Simulation summary

* Ru2Ni (Cmcm): r2SCAN theoretical band gap Eg 0.0 eV
* hexagonal ordered Hg0.5Zn0.5S (P63mc): LDA Debye temperature from elastic constants 232.2 K
* NaCl-type radium oxide: GAM bulk modulus 57 GPa
* tetragonal Cr2CaSrO8 (I-4m2): HSE06 theoretical band gap Eg 3.9 eV